Calculated properties

We ran LDA on the (010) surface of TaNbW2O8 in Cmmm (3.5 Å film) and found that its surface formation energy is 1.7 J/m^2.
When the (010) facet of CoFe in Cmmm (8.1 Å thick film) is calculated with EAM (force field), the surface formation energy is 1.8 J/m^2.
We ran r²SCAN on O substituting for N in a sheet of BN (1 in 16) and found that its a is 2.503 Å, its height difference Δz between the highest and lowest atoms is 0.000 Å, its average distance from the dopant site to its 3 nearest neighbors is 1.497 Å and its relative change in area per atom is 0.114 %.
We ran MACE-MPA-0 (machine-learned potential) on a neutral missing Ti atom in ordered Hf0.5Ti0.5Si in P2_1/m (supercell size: 32 atoms, reference: pure elements) and found that its formation energy E_f is 3.0 eV.
We ran GGA-PBE on Fe2CoPt2Mn2Ni in C2/m and found that its D(E) averaged from about 0.4 eV below to about 0.4 eV above E_F is 1.119 states/eV per atom, its spin polarisation of the electronic states near the Fermi level is -27.44 %, its maximum spin magnetic moment on a single atom is 3.303 μB and its energy relative to the composition-weighted average of Fe2CoPt2Ni3 and Fe2CoPt2Mn3 in their C2/m forms is -14.12 meV per atom.
When TiO2 (rutile, P42/mnm) is measured, the mean surface energy is 2.2 J/m² (calorimetry). When the (001) facet of baddeleyite-type TiO2 (4.9 Å thick film) is calculated with LDA+U (remark: doubtful: it includes the strain energy of another functional's geometry), the surface formation energy is 1.4 J/m^2.
We ran PET-MAD-S 1.6 (machine-learned potential) on the (010) facet of ordered Mg0.25Zn0.75S0.75Se0.25 in Cm (7.8 Å thick film) and found that its surface formation energy is 0.5 J/m^2.
When the (001) facet of TiGeO4 in I4_1/a (5.1 Å thick film) is calculated with LDA, the VBM depth below vacuum is 7.6 eV.
We ran GGA-PBEsol on the (11-20) facet of ordered In0.2Ga0.4Al0.4P in R3m (5.9 Å thick film) and found that its calculated band gap is 0.4 eV.
Measurements on CdAl2O4 (phase not stated) find a formation enthalpy of -458.8 kcal/mol (298 K). We ran GGA-PBEsol on CdAl2O4 in Cmcm and found that its formation energy per atom is -2.5 eV per atom.
We ran GGA-PBE on a slab model of the (11-20) surface of ZnSe (around 8 angstroms thick, outermost selenium swapped out for tellurium) and found that its average distance from each atom to its closest neighbor is 2.490 Å, its height difference Δz between the highest and lowest atoms is 6.920 Å and its distance from a substituent to the closest unsubstituted atom of the slab is 2.577 Å.
We ran optB86b-vdW on the (010) facet of ordered GeS0.5Te0.5 in Cm (11.9 Å thick film) and found that its E_vac − E_CBM is 4.2 eV.